Simulation summary

DFT-HSE06 gives the (110) surface of MnSn4Te5 in I4 (20.7 Å film) (remark: not the ground state) a calculated electronic band gap of 0.63 eV. HSE06+D3 predicts that a 2D slab of ordered W₀.₅Mo₀.₅S₀.₅Se₁.₅ in P2₁/m (2L) has a calculated electronic band gap of 1.85 eV. DFT-PBEsol gives the (001) surface of Cs2MnSnTe4 in Fddd (19.0 Å film) a calculated electronic band gap of 0.57 eV. DFT-HSE06 gives V₃Ru₄Ni (100) in I4/mmm (film thickness 8.4 Å) a calculated electronic band gap of 0.00 eV. optB88-vdW gives ordered W₀.₆Mo₀.₄ in Fmmm a calculated electronic band gap of 0.00 eV. HSEsol gives the (100) surface of LiCaBi in Pnma (11.5 Å film) a calculated electronic band gap of 0.86 eV. HISS gives Pd₈AuZn₂ (001) in C2/m (film thickness 11.8 Å) a calculated electronic band gap of 0.00 eV. DFT-HSE06 gives Ba₂PtCu (112̄0) in R3m (film thickness 6.7 Å) a calculated electronic band gap of 0.00 eV. DFT-r2SCAN gives In₂PbF₄ in I4/mmm a calculated electronic band gap of 0.96 eV. r²SCAN+SOC gives the (11-20) surface of Mg3Pd in P63/mmc (4.6 Å film) a calculated electronic band gap of 0.00 eV. vdW-DF3-opt2 predicts that a slab model of the (101̄0) surface of Sc₃Pt₂ (film thickness ~12 Å) has a calculated electronic band gap of 0.00 eV. DFT-HSE06 predicts that the (100) surface of Sr3Ga4 in Immm (6.4 Å film) has a calculated electronic band gap of 0.00 eV. DFT (LDA) predicts that AgTeI in C2/m has a calculated electronic band gap of 0.32 eV. DFT-HSE06 predicts that MnPt₅ in Cmmm has a calculated electronic band gap of 0.00 eV. DFT-HSE06 predicts that the (11-20) surface of SrCa2N2 in P-3m1 (5.9 Å film) has a calculated electronic band gap of 1.13 eV. HISS gives ordered InP₀.₅Sb₀.₅ (101̄0) in P3̄m1 (film thickness 6.9 Å) a calculated electronic band gap of 0.00 eV.